Calculated properties

DFT-r2SCAN predicts that monoclinic Hf2O(AsO4)2 (space group C2/m) has a clamped-ion permittivity ε∞ computed with the r2SCAN functional of 3.34.
DFT-r2SCAN predicts that hexagonal AcIn5 (space group P6/mmm) has a formation energy of -0.37 eV per atom.